Computed values

| Formula | Space group | Case | Theory | Remark | Result |
|---|---|---|---|---|---|
| ordered Al2Sn0.5Ge0.5SiO7 | No. 8 | - | rigid-ion Morse (force field) | - | highest zone-centre vibration of the computed cell 1069 cm⁻¹ |
| ordered InSb0.5As0.5 | No. 115 | - | revPBE | - | highest zone-centre vibration of the computed cell 178.3 cm⁻¹; energy of mixing from InSb and InAs in the F-43m structure 21.29 meV/atom |
| Ti2Cr2AgCuS8 | No. 44 | - | MACE-MPA-0 (machine-learned potential) | - | highest zone-centre vibration of the computed cell 355.9 cm⁻¹; energy of mixing from CuCrTiS4 and AgCrTiS4 in the Imma structure 9.169 meV/atom |
| SnMgGe2O4 | - | 2D sheet | MACE-MPA-0 (machine-learned potential) | - | highest zone-centre vibration of the computed cell 556.1 cm⁻¹ |
| MoWO6 | P4mm | - | CHGNet 0.3.0 (machine-learned potential) | - | highest zone-centre vibration of the computed cell 1001 cm⁻¹ |
| ordered PbHf0.5Ti0.5O3 | No. 87 | - | DFT-LDA | - | highest zone-centre vibration of the computed cell 821.8 cm⁻¹; hole mass (harmonic mean over directions) 0.641 m_e |
| ZnI2 | No. 164 | - | DFT-LDA | - | highest zone-centre vibration of the computed cell 173.8 cm⁻¹ |
| KAgIn2Se4 | I-4 | - | DFT (PBEsol) | doubtful: it relaxed to a cell whose proportions differ from the given one's by over 8% | highest zone-centre vibration of the computed cell 215.6 cm⁻¹; energy of mixing from AgInSe2 and KInSe2 in the I-42d structure 59.32 meV/atom |
| Ta6SnPb | Pm-3 | - | DFT (PBEsol) | - | highest zone-centre vibration of the computed cell 184.7 cm⁻¹ |
| Ti4NbHf3Si8 | No. 25 | - | PET-OMat-S (machine-learned potential) | - | highest zone-centre vibration of the computed cell 376.0 cm⁻¹ |
| ordered Sc0.6Ga0.4N | No. 12 | - | DFT (PBE) | - | highest zone-centre vibration of the computed cell 590.6 cm⁻¹ |
| SnHfO4 | No. 115 | - | DFT (PBE) | - | highest zone-centre vibration of the computed cell 719.8 cm⁻¹ |
| SnTiCa2O6 | No. 123 | - | DFT (PBEsol) | - | highest zone-centre vibration of the computed cell 843.4 cm⁻¹ |
| ordered CsCd0.5Hg0.5Br3 | No. 225 | - | r2SCAN meta-GGA | - | highest zone-centre vibration of the computed cell 177.0 cm⁻¹ |
| TiCa2GeN4 | No. 82 | - | DFT (PBEsol) | - | highest zone-centre vibration of the computed cell 787.1 cm⁻¹; energy of mixing from CaGeN2 and CaTiN2 in the I-42d structure 35.04 meV/atom; hole mass (harmonic mean over directions) 1.973 m_e |
| Cd2Sn2As3P | C2 | - | DFT-LDA | - | highest zone-centre vibration of the computed cell 318.6 cm⁻¹; energy of mixing from CdSnAs2 and CdSnP2 in the I-42d structure 1.153 meV/atom |